Computed values

Formula	System	Functional	Remark	Zn 2p3/2 core-level shift from the substrate line (final-state part only) [eV]
hydroxylated w-ZnO(0001) with a bridging OH coverage of 5.6 nm⁻²	surface Zn atom (bonded to 4 O; 1.3 Å below the adsorbate-free surface's top heavy atom) beside intact adsorbed iPrOH, 0.92 nm⁻² coverage	r2SCAN ΔSCF on r2SCAN+rVV10 geometries	the slab has an unscreened polarization field; at best metastable, as a reacted form is lower; a bond of the surface opens	0.22